Calculated properties

## (1 1 0)-oriented MgLa$_{2}$Al surface (#225), 5.4 Å film
DFT-r2SCAN results
⟨d$_{NN}$⟩: 3.262 Å
slab thickness between the outermost nuclei: 3.257 Å
shortest interatomic distance: 3.233 Å

## HfZrPtSe$_{6}$ (#8), atomically thin sheet, 2 layers
r²SCAN+rVV10 results
⟨d$_{NN}$⟩: 2.577 Å
z$_{max}$ − z$_{min}$ of the atomic positions: 9.454 Å
average interlayer spacing: 6.205 Å

## (11-20)-oriented Ba$_{2}$RhNi surface (#160), 6.4 Å film
DFT-r2SCAN results
⟨d$_{NN}$⟩: 2.716 Å
slab thickness between the outermost nuclei: 4.522 Å
shortest interatomic distance: 2.299 Å

## Zr2MoRh (Fm-3m), (110) surface, 9.2 Å film
DFT-r2SCAN results
⟨d$_{NN}$⟩: 2.765 Å
slab thickness between the outermost nuclei: 6.914 Å
shortest interatomic distance: 2.719 Å

## GeC (P2/m), sheet, 2 layers
rVV10 results
⟨d$_{NN}$⟩: 1.677 Å
z$_{max}$ − z$_{min}$ of the atomic positions: 9.758 Å
average interlayer spacing: 6.345 Å

## W4Mo5 (I4/mmm), (110) surface, 6.7 Å film
DFT-r2SCAN results
⟨d$_{NN}$⟩: 2.673 Å
slab thickness between the outermost nuclei: 4.318 Å
shortest interatomic distance: 2.666 Å

## (0001)-oriented In$_{8}$GaSn$_{6}$ surface (#148), 12.7 Å film
DFT-PBEsol results
⟨d$_{NN}$⟩: 3.062 Å
slab thickness between the outermost nuclei: 11.30 Å
shortest interatomic distance: 2.963 Å

## (1 0 0)-oriented Ag$_{2}$SnTe$_{3}$ surface (#36), 6.7 Å film
DFT-HSE06 results
⟨d$_{NN}$⟩: 2.738 Å
slab thickness between the outermost nuclei: 4.775 Å
shortest interatomic distance: 2.716 Å